[HSE06] O_i near the HfO2/SiO2/Si0.5Ge0.5(001) interface (Si0.5Ge0.5 strained to Si), in amorphous SiO2, 0.1 Å from interface 1, where the upper (001) face of Si0.5Ge0.5 meets SiO2, in charge state 0 bonded to 2 Si, in charge state -2 to 2 Si (remark: one site in one model; one charge is only metastable; the defect moves or rebonds away from this site; not converged with the cell's size; this method missed its lab check; includes rebonding): vertical CTL from q = -1 to q = 0 with respect to the Si0.5Ge0.5 VBM = 0.42 eV, Franck-Condon relaxation energy in charge state 0 after the vertical transition from -1 = 1.45 eV, total mass-weighted displacement, 0/-1 = 19.8 amu^½ Å
[HSE06] Si vacancy close to the interface of a Si0.5Ge0.5 epilayer pseudomorphically strained to Si(001), 4.8 Å into the Si from interface 1, at a site bonded to 4 Si (remark: one site in one model; this method missed its lab check): vertical CTL from q = -1 to q = -2 with respect to the Si0.5Ge0.5 VBM = 0.66 eV, Franck-Condon relaxation energy in charge state -2 after the vertical transition from -1 = 0.33 eV, vertical CTL from q = -2 to q = -1 with respect to the Si0.5Ge0.5 VBM = 0.18 eV, Franck-Condon relaxation energy in charge state -1 after the vertical transition from -2 = 0.14 eV, total mass-weighted displacement, -1/-2 = 3.5 amu^½ Å